Calculated properties

CdZn2Se2Br2 (P-4m2) by DFT-r2SCAN -> calculated bandgap energy 2.13 eV
K-Mg-Bi compound K4MgBi2 (R-3m) by HSE06 with spin-orbit coupling -> calculated bandgap energy 0.34 eV